Compound & Case & Functional & Surface energy [J/m^2] \\
\hline
marcasite ruthenium diphosphide(010) surface & top layer P, then Ru & r2SCAN & 1.72 \\